Calculated properties

At the DFT-r2SCAN level, AsCdGeP (space group I2_12_12_1) shows a mean electronic permittivity of 12.39.
At the r2SCAN+rVV10 and r2SCAN level, Ag2CdSeSiTe3 (space group Cm) shows a mean electronic permittivity of 8.81.
According to DFT-r2SCAN, Ba3LaTa3O12 (space group R3m) has a mean electronic permittivity of 4.71.
According to r2SCAN+rVV10 and r2SCAN, Br6Pb4Se (space group Imm2) has a mean electronic permittivity of 6.16.
According to DFT-r2SCAN, lapieite (CuNiS3Sb) has a mean electronic permittivity of 18.36.
In the lab, MoO3 (Pnma) shows an electronic permittivity of 5.7. In the lab, MoO3 (phase not stated) shows a static permittivity of 12 (77 K, at 10 kHz). According to DFT-r2SCAN, MoO3 (space group Pna2_1) has a mean electronic permittivity of 5.30, a mean static permittivity of 41.7, a mean polar phonon of 76 meV and a mean phonon of 51 meV.
At the DFT-r2SCAN level, O5Sr3Ti (space group I4/mcm) shows a mean electronic permittivity of 3.68.
According to r2SCAN+rVV10 and r2SCAN, ordered Hg0.5Zn0.5Se (space group Cm) has a mean electronic permittivity of 9.09.
According to DFT-r2SCAN, CdCu2GeSSe3 (space group Cm) has a mean electronic permittivity of 10.83.
According to r2SCAN+rVV10 and r2SCAN, ordered GeTe0.75Se0.25 (space group R3m) has a mean electronic permittivity of 36.11.
According to DFT-r2SCAN, YVO2(SeO3)2 (space group Aem2) has a mean electronic permittivity of 4.65.
According to DFT-r2SCAN, Cu2S3Si (space group Cmc2_1) has a mean electronic permittivity of 7.83.
At the DFT-r2SCAN level, Cu2O3Si (space group Imm2) shows a mean electronic permittivity of 4.64.
At the DFT-r2SCAN level, weberite-type La3O7Ta (space group Cmcm) shows a mean electronic permittivity of 4.48.
At the r2SCAN+rVV10 and r2SCAN level, Ba3P2S8 (space group P-3m1) shows a mean electronic permittivity of 4.83.
According to DFT-r2SCAN, BaNiO2 (space group Cmcm) has a mean electronic permittivity of 5.20, a mean static permittivity of 32.8, a mean polar phonon of 25 meV and a mean phonon of 37 meV.